When a-GeAsTe (atomic ratio Ge:As:Te = 32:10:58) is calculated with HSE06 (remark: a learned potential made the glass), the calculated bandgap without tail states is 1.272 eV.

When a-SiAsSe (atomic ratio Si:As:Se = 5:17:78) is calculated with HSE06 (remark: a learned potential made the glass), the calculated bandgap without tail states is 2.319 eV.